Computed values

r²SCAN predicts that YMg2Sn2 (Cmcm) has a plasma frequency of 4.34 eV, a rms Fermi velocity of 7.87 ×10⁵ m/s, a resistivity times mean free path of 21.5 ×10⁻¹⁶ Ω m², a lowest plasma frequency of 3.45 eV, a highest plasma frequency of 4.86 eV and a resistivity times mean free path along best axis of 18.0 ×10⁻¹⁶ Ω m².

r²SCAN gives Sc<sub>3</sub>ZnC (No. 167) an energy of formation of -0.5 eV/atom.

r2SCAN+U gives SrV<sub>4</sub>O<sub>8</sub> (No. 12) an effective density of valence states at 300 K of 7.3e+19 per cm³, a distance to the next valence band of its spin of 0.25 eV and a distance to the valence top of the other spin of 2.43 eV.

r²SCAN gives NH<sub>4</sub>NaLi<sub>2</sub>(SO<sub>4</sub>)<sub>2</sub> (No. 5) an elastic constant (C44) of 18.5 GPa, an elastic constant (C55) of 16.5 GPa, an elastic constant (C66) of 21.2 GPa, an elastic constant (C15) of 2.2 GPa, an elastic constant (C25) of -2.7 GPa and an elastic constant (C35) of 0.5 GPa.

r2SCAN+U predicts that PbFeO<sub>3</sub> (No. 148) has a states at Fermi level with spin-orbit coupling of 0.15 per eV per atom.

r²SCAN predicts that BaY<sub>2</sub>In<sub>3</sub> (No. 123) has a width of hyperbolic range of 0.00 eV and a mean interband ε2 from 800 to 2500 nm of 31.

r2SCAN+rVV10 predicts that Na<sub>2</sub>CeMgTe<sub>4</sub> (No. 10) has an energy above hull of 48 meV/atom, a cohesive energy of 3.52 eV/atom, a density of 4.91 g/cm³ and a formation energy with spin-orbit coupling of -1.214 eV/atom.

r²SCAN predicts that Sc<sub>6</sub>GaSb<sub>2</sub> (No. 189) has an energy of formation of -0.8 eV/atom.

r2SCAN + SOC gives KTl<sub>2</sub>InF<sub>6</sub> (No. 87) a valence spin splitting of 0.00 meV, a valence spin splitting coefficient α of 0.00 eV Å, a conduction spin splitting of 0.00 meV and a conduction spin splitting coefficient α of 0.00 eV Å.

r²SCAN gives CaAgF6 (P-1) a distance to the next valence band of its spin of 0.92 eV.

r2SCAN+U gives SrCaMn<sub>2</sub>O<sub>6</sub> (No. 26) a mean Bader charge (Sr) of 1.61 e, a mean Bader charge (Ca) of 1.62 e, a mean Bader charge (Mn) of 2.02 e and a mean Bader charge (O) of -1.21 e.

r2SCAN+rVV10 gives YPSe2S2 (P-1) a mean electron mass of 0.93 m_e.